Computed values

1. Ge(100)-2×1 with the dangling bond of every dimer atom saturated by one I, etch step (*Ge)2(*GeI)GeI + F2(g) → (*Ge)2GeIF + *GeIF (F2 breaking the Ge-Ge dimer bond), 1.28 nm² cell: r2SCAN+rVV10 ΔZPE_rxn (separated reactants → product) 0.03 eV